- unmodified tantalum (110), ordered monolayer of the amine C18H39N (R-NH2 → RNH2*, R = octadecyl), 4.35 × 10¹⁴ molecules/cm², 1 per cell: rev-vdW-DF2 number of tail bonds in the gauche conformation 0 per cell, mean count of surface attachment bonds 1 per molecule, N_ads–Ta_surf bond distance 2.35 Å
- Pca2_1 HfO2:Ca with 3.12% Ca on the cation sublattice and 1.56% compensating plus 3.12% uncompensated V_O on the O sublattice, zero stress, one Hf31CaO61 special quasirandom structure (SQS): r2SCAN+rVV10 mean Ca charge state from Bader partitioning, positive for electron loss 1.57 e, mean Hf charge state from Bader partitioning, positive for electron loss 2.64 e, mean O charge state from Bader partitioning, positive for electron loss -1.37 e
- β-Ga2O3(010), hydroxylated, terminal OH 5.8 nm⁻², bridging OH 5.8 nm⁻², reaction O-H* + O-ZnEt* → (O)2Zn* + C2H6 (later ligand exchange; following O-H* + ZnEt2 → O-ZnEt* + C2H6; the grafted Zn is bonded to one O and two OH of the surface), 1.37 nm² surface cell: transition-state theory on rev-vdW-DF2//r2SCAN+rVV10 (remark: r2SCAN+rVV10 missed its lab check on barriers; a higher saddle may lie on the way) log10 of the rate constant in s⁻¹ at 100 °C -3.6, log10 of the rate constant in s⁻¹ at 200 °C -0.2, log10 of the rate constant in s⁻¹ at 300 °C 2.0, log10 of the rate constant in s⁻¹ at 400 °C 3.5
- the gas-phase dissociative ionization e⁻ + Nb(O)Et3 → NbEt3 + O⁺ + 2 e⁻: ωB97M-V//ωB97X-D3(BJ) (remark: not checked against measurements) thermodynamic threshold (T = 0 K) 21.49 eV
- amorphous In2O3, O atom (bonded to 4 In; 3.55 Å from the defect) at interstitial H (charge -1; as a hydroxyl; nearest metals In at 2.3 Å, In at 2.7 Å, In at 2.7 Å, In at 2.8 Å and In at 3.1 Å): HSE06 on r2SCAN geometries (remark: such values missed their lab check; a learned potential made the glass; it may ionize in a larger cell; metals trap two of the electrons, and in HSE06 such forms are almost never as stable as charge +1; includes a lasting rearrangement of the glass) NQCC C_Q for ¹⁷O -2.48 MHz
- monoclinic HfO2 [P21/c], Sn on Hf's site next to Ti on Hf's site, charge -1, spin 1/2, about C1 symmetry, nucleus: O with 1 Hf at 2.01 Å, 1 Ti at 2.04 Å and 1 Sn at 2.08 Å, 2.04 Å from the atom with the most spin: r2SCAN on HSE06 geometries (remark: in a test radical the isotropic part was over 25% off the all-electron value) isotropic hyperfine interaction with the oxygen-17 nucleus 2.94 MHz, anisotropic ¹⁷O hyperfine coupling constant b (A∥ = a + 2b) -1.49 MHz
- Co_i in amorphous La2O3, net charge +1, mean of per-cell minimum-energy sites: r2SCAN (remark: a learned potential made the glass) QB(Co) 0.54 e, total magnetic moment 2 Bohr magnetons
- amorphous In-Zn-O with In:Zn = 1:2, mean spectrum of 8 random O atoms, pristine structure from quench run 1, 1 eV line broadening, absolute energy scale set by the measured peak of ZnO: r2SCAN with half a core hole (remark: not checked against measurements; a learned potential made the glass) O K-edge absorption cross section at the 1st of 2 peaks 1.03 Mb, O K-edge absorption cross section at the 2nd of 2 peaks 0.90 Mb
- *CH3C(CH)OH → *CH3C(CH)O + *H on the Al/Ru-terminated RuAl(110) facet: r2SCAN+rVV10//rev-vdW-DF2 (remark: the same calculation in rev-vdW-DF2 missed its lab check; the slab's lower magnetic state isn't used) transition-state energy relative to the adsorbed reactant 0.62 eV
- nitrogen vacancy near the a-Al2O3/a-Si3N4 interface, z = 4.1 Å into a-Si3N4 (z = 0 at interface 2), bonding neighbors: 2 Si: HISS (remark: one site in one model; the same calculation in HSE06 missed its lab check) defect effective U parameter centered on charge state 0 0.22 eV
- α-cristobalite SiO2(101) at a single-silanol coverage of 4.9 groups/nm², etch step (*O)3SiBr + HCl(g) → (*O)2SiBrCl + *OH (HCl breaking the Si-O back bond), 1.63 nm² surface cell: transition-state theory on rev-vdW-DF2//r2SCAN+rVV10 (remark: r2SCAN+rVV10 missed its lab check on barriers) log10(k/s⁻¹) for barrier crossing from the adsorbed state at 25 °C -18.4, log10(k/s⁻¹) for barrier crossing from the adsorbed state at 250 °C -5.4, log10(k/s⁻¹) for barrier crossing from the adsorbed state at 600 °C 1.5
- theta-aluminium oxide, silicon atom occupying an aluminum lattice site complexed with a silicon atom occupying an aluminum lattice site (Si_Al–Si_Al), charge +1, spin 1/2, on the Al site with 4 O at a mean 1.77 Å and the Al site with 4 O at a mean 1.77 Å, about Cs symmetry, nucleus: Al with 6 O at 1.85 to 1.99 Å, 3.28 Å from the atom with the most spin, mean of 2 alike: HSE06 (remark: this charge is never the stable one; the isotropic part lacks core polarization) a_iso(²⁷Al) 29.7 MHz, ²⁷Al anisotropic hyperfine constant b (A∥ = a + 2b) 1.67 MHz
- first intermediate in the cleavage of the Zr–O bond of the ZrO2 cluster model Zr(OH)3-OZr(OH)3 by H3PO4 in aqueous solution, no further explicit waters, etchant at 1 mol/L, a path on which the metal first binds the new group; at this point: with the bond whole and a new group other than water on the metal: B3LYP-D4/C-PCM Zr–O_LG distance (LG: leaving group) 1.976 Å
- niobium subnitride [P-31m], diffusion of interstitial fluorine, along [001], the slowest diffusion direction: r2SCAN + harmonic transition-state theory (remark: not checked against measurements; the barrier for three-dimensional diffusion is at rougher settings; one hop wasn't confirmed by a DFT saddle, so a barrier may be higher) log10 of the diffusion coefficient in m²/s at 100 °C -24.2, log10 of the diffusion coefficient in m²/s at 400 °C -16.3, log10 of the diffusion coefficient in m²/s at 800 °C -12.7, diffusion Ea (local Arrhenius slope, 400 °C) 1.31 eV, log10 of the diffusion pre-exponential factor D0 (m²/s) at 400 °C -6.5
- 4H-carborundum, calcium atom occupying a silicon lattice site (Ca_Si), 4H polytype, charge -1, spin 1/2, on the quasi-cubic site of Si, about Cs symmetry, nucleus: Ca with 5 C at 2.23 to 2.95 Å, part of the defect, 2.23 Å from the atom with the most spin: PBEsol on HSE06 geometries CQ(⁴³Ca) -2.50 MHz, site spin magnetisation (Voronoi-cell integration) 0.069 electrons
- amorphous In-Ga-Zn oxide (In:Ga:Zn = 3:1:1), O atom (bonded to 3 In; 3.71 Å from the defect) at interstitial H (charge -1; as a hydroxyl; nearest metals Zn at 2.4 Å, Zn at 2.7 Å, In at 2.7 Å, In at 2.9 Å and In at 2.9 Å): r2SCAN (remark: not checked against measurements; a learned potential made the glass; metals trap two of the electrons, and in HSE06 such forms are almost never as stable as charge +1; includes a lasting rearrangement of the glass; without the cell's charged background, about 0.2 eV higher per unit of positive charge; with the core hole its sign may differ) initial-state oxygen 1s core-electron binding energy minus its mean value in the film without defects -0.66 eV, initial-state oxygen 1s core-electron binding energy minus that of the same atom without the defect -0.08 eV
- Ni(acac)2 adsorbed on Ni/Si-terminated NiSi(010) (axes b < a < c), acac: acetylacetonate: optB88-vdW//rev-vdW-DF2 (remark: the same calculation in rev-vdW-DF2 missed its lab check) adsorption energy, with more negative values meaning stronger binding -3.74 eV, formation energy referenced to solid Ni and gas-phase CH4, H2O and H2 7.04 eV
- monoclinic (P21/c) ZrO2 with uncompensated vacancies on 3.12% of the O sites, clamped to the polar phase's (001) plane at +2% biaxial strain, in its own lowest orientation, Zr32O62 cell: LDA (remark: not checked against measurements) total energy relative to the ferroelectric orthorhombic (Pca2_1) film -60.8 meV per formula unit
- amorphous multicomponent oxide with In, Ga and Zn cations in a mole ratio of 2:1:1, O atom (neighbours In at 2.07 Å (which has 4 O), In at 2.16 Å (5 O), In at 2.20 Å (5 O), In at 2.30 Å (4 O); 2.46 Å from the defect) at an O vacancy holding two H (charge 0; as two H on metals; the missing O was bonded to 3 In; nearest metals In at 1.9 Å, In at 2.1 Å, In at 2.3 Å, In at 3.1 Å and Ga at 3.4 Å): r2SCAN (remark: not checked against measurements; a learned potential made the glass; with the core hole its sign may differ) initial-state oxygen 1s core-electron binding energy minus its mean value in the film without defects 0.16 eV, initial-state oxygen 1s core-electron binding energy minus that of the same atom without the defect 0.47 eV
- amorphous In-Zn oxide (In:Zn = 2:1), O atom (bonded to 3 In and 1 Zn; 3.22 Å from the defect) at an O vacancy holding one H (charge +1; as H on metal; the missing O was bonded to 4 In; nearest metals In at 1.9 Å, In at 2.1 Å, In at 2.4 Å, In at 2.6 Å and In at 3.3 Å): r2SCAN (remark: not checked against measurements; a learned potential made the glass; without the cell's charged background, about 0.2 eV higher per unit of positive charge; with the core hole its sign may differ) initial-state oxygen 1s core-electron binding energy minus its mean value in the film without defects 0.01 eV, initial-state oxygen 1s core-electron binding energy minus that of the same atom without the defect 0.04 eV
- Si(110) with a single hydrogen atom chemisorbed on each first-layer silicon atom, etch step H2O2(g) → H2O (near the surface, with no covalent bond to it) + O (on the site's own Si and its neighbour Si), with the surface's Si-Si (the named bond) parted (the first reaction of H2O2 near the Si-Si chain bond of (*Si)(*SiH)2SiF), 1.25 nm² surface cell: RPBE//r2SCAN+rVV10 (remark: not checked against measurements) energy change on adsorption of the intact reactant (negative if bound) 0.08 eV, ΔE (separated reactants → product) -4.19 eV
- AlH(CH3)2 adsorbate on the Al3Sc(111) slab with mixed Al–Sc termination and a pre-existing Br adlayer of 8.6 atoms/nm², surface cell area 1.16 nm²: RPBE//rev-vdW-DF2 (remark: the same calculation in rev-vdW-DF2 missed its lab check on clean surfaces) adsorption energy, with more negative values meaning stronger binding 0.36 eV
- gaseous NiMe2(tmeda), name: dimethyl(tetramethylethylenediamine)nickel: G0W0@ωB97X-D3(BJ)//ωB97X-D3(BJ) (remark: not checked against measurements) binding energy of occupied level 7, counted from the highest, with levels of like energy grouped 11.0 eV, binding energy of occupied level 8, counted from the highest, with levels of like energy grouped 11.2 eV, binding energy of occupied level 9, counted from the highest, with levels of like energy grouped 11.6 eV, binding energy of occupied level 10, counted from the highest, with levels of like energy grouped 12.1 eV, binding energy of occupied level 11, counted from the highest, with levels of like energy grouped 12.3 eV, binding energy of occupied level 12, counted from the highest, with levels of like energy grouped 12.9 eV
- Ge_Ti defect 3.1 Å beneath the Si/Ti-terminated (210) surface of TiSi, b shortest, a longest axis, Ge relaxes away from the substitutional position: rev-vdW-DF2 signed vertical distance of Ge above the clean slab's top atoms -2.05 Å, off-site relaxation distance of germanium 1.22 Å, closest germanium–silicon contact distance 2.49 Å, closest germanium–titanium contact distance 2.50 Å, Bader effective charge of Ge -0.50 e, maximum host-atom displacement 1.05 Å
- ZrO2 with the tetragonal P42/nmc structure, in-plane cell vectors of the polar phase's (011) plane scaled by -2% biaxial strain, own orientation of lowest energy: r2SCAN+rVV10 (remark: this method missed its lab check) total energy relative to the ferroelectric orthorhombic (Pca2_1) film 10.3 meV per formula unit
- rhombohedral LaAlO3 [R-3c], Ca on La's site next to Hf on Al's site, in its lowest form at each charge: HSE06 (remark: rough, as the host's stress is far from linear; the supercell may bias an open shell's anisotropy; not checked against measurements) lowest principal elastic dipole moment at charge +1 and EF = Ev (positive sign: defect expands the lattice) 12.8 eV, middle eigenvalue of the elastic dipole tensor, charge state +1, EF at the valence band maximum (positive for lattice expansion) 17.5 eV, elastic dipole tensor, max. principal value (q = +1, EF at VBM, > 0 for expansion) 22.0 eV
- AlH(C2H5)2 + H2 → AlH2(C2H5) + C2H6 protolysis transition state in the gas phase, via the spin-singlet route: ωB97X-D3(BJ) magnitude of ν_imag 1378 1/cm, internuclear distance R(Al–H) of the additional bond between the two reactant fragments 1.65 Å, Mayer bond order of the extra aluminum–hydrogen bond connecting the two reactant fragments 0.31, Hirshfeld partial charge summed over the first reactant's atoms 0.02 e
- Mo(110) (clean), band of the rock of CH3 bonded to C (mixed with the wag of CH2 bonded to C and Zn; the 4th highest in wavenumber of 5 such; 2 modes per cell) at the reacting site after the step ZnEt2 → ZnEt* + Et*, cell area 1.1 nm²: r2SCAN+rVV10 (remark: such values missed their lab check in r2SCAN+rVV10; the product may have lower forms) mean harmonic wavenumber weighted by IR intensity 937 1/cm, harmonic vibrational frequency upon H-to-D isotopic substitution 688 1/cm
- elementary step cyclo[C(O)CCH2CHCCCH2CH2]* → cyclo[CCCH2CH2CCCH2CH]* + O* on the Ir(100) surface: optB88-vdW//rev-vdW-DF2 (remark: the same calculation in rev-vdW-DF2 missed its lab check) transition-state energy relative to the adsorbed reactant 1.36 eV
- the gas-phase oxidative addition Rh(CH2CHCH2)(CO)2 + CH4 → RhH(CH2CHCH2)(CH3)(CO)2: transition-state theory with Eckart tunneling on ωB97M-V//ωB97X-D3(BJ) (remark: this method missed its lab check on rates; may be far slower at low pressure) log10 rate constant (cm3 molecule-1 s-1, 100 °C, high-P limit) -35.0, log10 rate constant (cm3 molecule-1 s-1, 200 °C, high-P limit) -30.3, log10 rate constant (cm3 molecule-1 s-1, 300 °C, high-P limit) -27.2, log10 rate constant (cm3 molecule-1 s-1, 400 °C, high-P limit) -25.0
- In2O3:I (Ia-3, 4.17% of O sites, [I] = 1.9×10²¹ cm⁻³), periodically repeated neutral dopants, lattice constants fixed at the undoped r2SCAN values, no SOC: r2SCAN (remark: the same calculation in HSE06 missed its lab check) calculated shift in band-gap energy when the undoped host is given as many electrons, balanced by a uniform positive background charge -0.041 eV, optical band gap widening (undoped host, same electron concentration, jellium background) 1.685 eV, electron effective mass from the plasma frequency (undoped host in jellium, same n) 0.462 m_e, unscreened free-carrier plasma energy of the undoped crystal with as many electrons and a uniform neutralising background 2.39 eV
- titanium mononitride [Fm-3m], K in solid solution, element-rich limits at μi = μi(pure element) or where a vacancy formation energy reaches zero, other compounds neglected: RPBE on r2SCAN geometries (remark: the same calculation in r2SCAN missed its lab check) equilibrium activation energy Q for diffusion via Ti vacancies in the Ti-rich limit, measured from its lowest-energy site 4.96 eV, equilibrium activation energy for diffusion by the Ti vacancy mechanism, relative to its most stable site (N-rich limit) 3.19 eV